We ran RPA@PBEsol//r2SCAN+rVV10 on AlCl3/GaN(0001) with OH and H2O on the top-layer Ga atoms in a 3:1 ratio (intact molecule, surface coverage 0.95 nm^-2) (remark: not checked against measurements; the slab has an unscreened polarization field; counts from the monomer, though the vapour can be largely dimers; the surface is metastable, as it has a lower form; a bond of the surface opens) and found that its ΔE_ads (negative means binding) is -2.56 eV. When a C atom (in C2H5S; bonded to 2 H, C and S) of the adsorbed product of the step OH* + EtSH → SEt* + H2O on OH-terminated m-HfO2(-111) (terminal OH: 2.3 nm⁻², bridging OH: 2.3 nm⁻²) (surface concentration Γ = 0.76 nm⁻²) is calculated with HSE06 ΔSCF on r2SCAN+rVV10 geometries (remark: not checked against measurements; the product may have lower forms), the core-level C 1s binding-energy shift (relative to C bonded to 2 H, C and S in gaseous EtSH) is -1.81 eV. We ran rev-vdW-DF2 on a 5-atom Mg cluster on bare α-Al2O3(0001) (unreacted with the surface) (remark: the same calculation in r2SCAN+rVV10 missed its lab check) and found that its energy of the heaped or upright form less the flat-lying form is 0.40 eV. When SiCl2OH(a) → SiClOH(a) + Cl(a) on the Si-terminated (112) face of the tetragonal polymorph of WSi2 is calculated with r2SCAN+rVV10//rev-vdW-DF2 (remark: not checked against measurements), the reaction energy at infinite separation of the adsorbed species is -0.30 eV. When a dangling bond on a Si atom back-bonded to three Si, near the interface between SiO2 and Si-strained Si0.75Ge0.25(001) (0.8 Å into the Si0.75Ge0.25 from interface 2, total charge -1, reaction: Si-H + H in a bond of the channel → bare Si + H2) is calculated with r2SCAN meta-GGA (remark: one path at one site in one model; the bonds that change differ from those named; the same calculation in HSE06 missed its lab check), the energy of the transition state relative to the neutral dangling bond alone, H2 in the gas and an electron at the conduction edge of Si0.75Ge0.25 is 0.96 eV. We ran scalar-relativistic r2SCAN on the O + Hg system (two neutral atoms in free space) (lowest-energy state found, with respect to the isolated atoms) (remark: not checked against measurements) and found that its potential energy of interaction with the atoms 0.5 Å apart is 989.1 eV, its potential energy of interaction with the atoms 0.6 Å apart is 544.5 eV, its potential energy of interaction with the atoms 0.7 Å apart is 311.4 eV, its potential energy of interaction with the atoms 0.8 Å apart is 184.6 eV, its potential energy of interaction with the atoms 0.9 Å apart is 111.8 eV and its potential energy of interaction with the atoms 1 Å apart is 67.95 eV. When the reaction CpH* → (Cp)* + H* on Al/Ni-terminated NiAl(110) precovered with 6.4 Al(CH3) per nm² (0.94 nm² surface supercell) is calculated with harmonic transition-state theory on r2SCAN+rVV10//rev-vdW-DF2 (remark: the same calculation in rev-vdW-DF2 missed its lab check on clean surfaces' barriers; the layer rearranges into a higher form than its reference, and a lower one may exist), the 200 °C forward rate constant, log10(k/s⁻¹) is -12.0, the 300 °C forward rate constant, log10(k/s⁻¹) is -8.0, the 400 °C forward rate constant, log10(k/s⁻¹) is -5.1, the log10 of the site-normalized backward rate constant in s⁻¹ at unit coverages, 300 °C is 0.1 and the log10(reaction probability per collision from the gas) at 300 °C, site blocking by the layer ignored is -21.2. When Cu at the Σ9 (114)[1-10] symmetric tilt grain boundary in bcc Mo (substituting for Mo, 1.19 solute atoms per nm²) is calculated with r2SCAN meta-GGA, the closest Cu-Mo approach is 2.52 Å, the Q_Bader of solute Cu is -0.67 e and the grain boundary expansion relative to the clean boundary, measured along the boundary normal is -0.08 Å.